At the HSE06 on r2SCAN geometries level, an O atom (neighbours Ga at 1.84 Å (which has 3 O), In at 2.10 Å (6 O), In at 2.17 Å (5 O); 3.07 Å from the defect) at an O vacancy with one H 2.9 Å away (charge 0; as H on metal; the missing O was bonded to 2 In, 1 Ga and 1 Zn; the metals nearest to the vacant site are Ga at 1.6 Å, In at 2.2 Å, In at 2.3 Å, Zn at 2.4 Å and Ga at 3.2 Å) in amorphous In-Ga-Zn-O (In:Ga:Zn = 3:1:1) (remark: a learned potential made the glass; the structure isn't a minimum in HSE06; it may ionize in a larger cell; this form is never the stable one in HSE06) shows an integrated s spin density within the atom's PAW sphere of 0.005 electrons and a p-orbital spin population in the atom's PAW sphere of 0.047 electrons.

At the HSE06 on r2SCAN geometries level, an H atom (neighbours In at 2.08 Å (which has 4 O), In at 2.13 Å (5 O), In at 2.15 Å (5 O); nearest O at 2.58 and 2.73 Å) at an O vacancy holding one H (charge 0; as H on metal; the missing O was bonded to 3 In; nearest metals In at 2.0 Å, In at 2.0 Å, In at 2.3 Å, Zn at 2.8 Å and Zn at 3.0 Å) in amorphous In-Ga-Zn oxide (In:Ga:Zn = 4:2:3) (remark: a learned potential made the glass; it may ionize in a larger cell; this form is never the stable one in HSE06) shows an integrated s spin density within the atom's PAW sphere of 0.034 electrons.

At the HSE06 on r2SCAN geometries level, a Ga atom (neighbours O at 1.80, 1.89 and 1.89 Å; nearest metal In at 2.85 Å; 2.37 Å from the defect) with the most spin in its sphere at an O vacancy holding one H (charge 0; as H on metal; the missing O was bonded to 2 In, 1 Ga and 1 Zn; nearest metals In at 2.0 Å, Zn at 2.2 Å, Ga at 2.4 Å, In at 2.9 Å and Ga at 3.5 Å) in amorphous In-Ga-Zn-O (In:Ga:Zn = 2:3:1) (remark: a learned potential made the glass; it may ionize in a larger cell; this form is never the stable one in HSE06) shows an integrated s spin density within the atom's PAW sphere of 0.083 electrons, a p-orbital spin population in the atom's PAW sphere of 0.103 electrons and a spin-up minus spin-down d occupation in the atom's PAW sphere of 0.017 electrons.

According to LAK on r2SCAN geometries, an O atom (neighbours Ga at 1.86 Å (which has 4 O), Ga at 1.88 Å (3 O), Ga at 2.00 Å (5 O); 3.51 Å from the defect) at an O vacancy holding one H (charge 0; as H on metal; the missing O was bonded to 2 In and 2 Ga; nearest metals Ga at 1.8 Å, In at 2.0 Å, In at 2.3 Å, Ga at 2.5 Å and Ga at 3.7 Å) in amorphous In-Ga oxide (In:Ga = 1:2) (remark: a learned potential made the glass; it may ionize in a larger cell; this form is never the stable one in HSE06) has an integrated s spin density within the atom's PAW sphere of 0.005 electrons and a p-orbital spin population in the atom's PAW sphere of 0.053 electrons.

At the r²SCAN level, a Ga atom (neighbours O at 1.81, 1.86 and 1.88 Å; nearest metal Zn at 2.68 Å; 1.88 Å from the defect) with the most spin in its sphere at an O vacancy holding one H (charge 0; as H on metal; the missing O was bonded to 1 In, 1 Ga and 1 Zn; nearest metals Ga at 1.9 Å, Zn at 1.9 Å, In at 2.5 Å, Ga at 2.6 Å and In at 2.9 Å) in InGaZnO4 in the amorphous phase (remark: a learned potential made the glass; it may ionize in a larger cell; this form is never the stable one in HSE06) shows an integrated s spin density within the atom's PAW sphere of 0.103 electrons, a p-orbital spin population in the atom's PAW sphere of 0.119 electrons and a spin-up minus spin-down d occupation in the atom's PAW sphere of 0.008 electrons.

At the r²SCAN level, an H atom (neighbours Ga at 1.67 Å (which has 3 O), Ga at 1.97 Å (4 O); nearest O at 2.50 and 2.51 Å) at an O vacancy holding one H (charge 0; as H on metal; the missing O was bonded to 3 Ga; nearest metals Ga at 1.5 Å, Ga at 1.7 Å, Ga at 2.7 Å, Ga at 2.8 Å and Ga at 3.4 Å) in Ga2O3 in the amorphous phase (remark: a learned potential made the glass; this form is never the stable one in HSE06) shows an integrated s spin density within the atom's PAW sphere of 0.041 electrons.

At the HSE06 on r2SCAN geometries level, a Zn atom (neighbours O at 1.93, 1.98 and 2.04 Å; nearest metal Zn at 2.80 Å; 1.58 Å from the defect) at an O vacancy with one H 2.4 Å away (charge 0; as H on metal; the missing O was bonded to 1 Ga and 2 Zn; the metals nearest to the vacant site are Zn at 1.6 Å, Ga at 1.8 Å, Ga at 2.7 Å, Zn at 2.9 Å and Zn at 3.4 Å) in amorphous In-Ga-Zn-O (In:Ga:Zn = 1:3:6) (remark: a learned potential made the glass; this form is never the stable one in HSE06) shows an integrated s spin density within the atom's PAW sphere of 0.068 electrons, a p-orbital spin population in the atom's PAW sphere of 0.058 electrons and a spin-up minus spin-down d occupation in the atom's PAW sphere of 0.000 electrons.

At the r²SCAN level, a Ga atom (neighbours O at 1.82, 1.85, 1.91 and 2.04 Å; nearest metal Ga at 2.98 Å; 4.96 Å from the defect) at an O vacancy holding one H (charge 0; as H on metal; the missing O was bonded to 3 Ga; nearest metals Ga at 1.9 Å, Ga at 1.9 Å, Ga at 2.5 Å, Ga at 3.3 Å and Ga at 3.5 Å) in amorphous indium gallium oxide with an atomic In:Ga ratio of 1:5 (remark: a learned potential made the glass; this form is never the stable one in HSE06) shows an integrated s spin density within the atom's PAW sphere of 0.013 electrons, a p-orbital spin population in the atom's PAW sphere of 0.026 electrons and a spin-up minus spin-down d occupation in the atom's PAW sphere of 0.013 electrons.

At the r²SCAN level, a Zn atom (neighbours O at 1.91, 2.00 and 2.02 Å; nearest metal Ga at 2.70 Å; 3.17 Å from the defect) at an O vacancy holding one H (charge 0; as H on metal; the missing O was bonded to 2 Ga and 1 Zn; nearest metals Ga at 1.8 Å, Zn at 2.0 Å, Ga at 2.4 Å, Ga at 2.6 Å and Zn at 3.2 Å) in amorphous gallium zinc oxide with an atomic Ga:Zn ratio of 2:1 (remark: a learned potential made the glass; it may ionize in a larger cell; this form is never the stable one in HSE06) shows an integrated s spin density within the atom's PAW sphere of 0.034 electrons, a p-orbital spin population in the atom's PAW sphere of 0.040 electrons and a spin-up minus spin-down d occupation in the atom's PAW sphere of 0.019 electrons.

According to HSE06 on r2SCAN geometries, a Ga atom (neighbours O at 1.89, 1.91, 1.95, 1.98 and 1.99 Å; nearest metal Zn at 2.76 Å; 4.26 Å from the defect) at an O vacancy holding one H (charge 0; as H on metal; the missing O was bonded to 1 Ga and 3 Zn; nearest metals Ga at 2.0 Å, Zn at 2.0 Å, Zn at 2.3 Å, Zn at 2.4 Å and Ga at 3.6 Å) in amorphous gallium zinc oxide with an atomic Ga:Zn ratio of 1:2 (remark: a learned potential made the glass; this form is never the stable one in HSE06) has an integrated s spin density within the atom's PAW sphere of 0.002 electrons, a p-orbital spin population in the atom's PAW sphere of 0.001 electrons and a spin-up minus spin-down d occupation in the atom's PAW sphere of 0.001 electrons.

At the LAK on r2SCAN geometries level, an O atom (neighbours Ga at 1.86 Å (which has 4 O), Ga at 1.90 Å (3 O), In at 2.25 Å (6 O); 2.49 Å from the defect) at an O vacancy with one H 3.0 Å away (charge 0; as a hydroxyl; the missing O was bonded to 1 In and 2 Ga; the metals nearest to the vacant site are Ga at 1.4 Å, In at 1.7 Å, Ga at 1.7 Å, Ga at 3.3 Å and Ga at 3.4 Å) in amorphous In-Ga-Zn-O (In:Ga:Zn = 1:4:1) (remark: a learned potential made the glass; it may ionize in a larger cell) shows an integrated s spin density within the atom's PAW sphere of 0.005 electrons and a p-orbital spin population in the atom's PAW sphere of 0.023 electrons.

According to r²SCAN, an O atom (neighbours Ga at 1.83 Å (which has 3 O), In at 2.16 Å (5 O), In at 2.20 Å (6 O); 4.43 Å from the defect) at an O vacancy holding one H (charge 0; as H on metal; the missing O was bonded to 3 In; nearest metals In at 1.9 Å, In at 2.3 Å, In at 2.8 Å, In at 3.1 Å and Ga at 3.1 Å) in amorphous In-Ga-Zn-O (In:Ga:Zn = 4:1:1) (remark: a learned potential made the glass; the structure isn't a minimum in HSE06; this form is never the stable one in HSE06) has an integrated s spin density within the atom's PAW sphere of 0.005 electrons and a p-orbital spin population in the atom's PAW sphere of 0.076 electrons.

According to r²SCAN, a Ga atom (neighbours O at 1.78, 1.85, 1.86 and 1.88 Å; nearest metal Ga at 3.05 Å; 2.3 Å from the defect) at an O vacancy with two H 3.8 and 4.0 Å away (charge +1; as unbonded H and H on metal; the missing O was bonded to 3 Ga; the metals nearest to the vacant site are Ga at 1.7 Å, Ga at 2.1 Å, Ga at 2.5 Å, Ga at 3.0 Å and Ga at 3.4 Å) in amorphous gallium zinc oxide with an atomic Ga:Zn ratio of 5:1 (remark: a learned potential made the glass; this form is never the stable one in HSE06) has an integrated s spin density within the atom's PAW sphere of -0.006 electrons, a p-orbital spin population in the atom's PAW sphere of -0.006 electrons and a spin-up minus spin-down d occupation in the atom's PAW sphere of 0.006 electrons.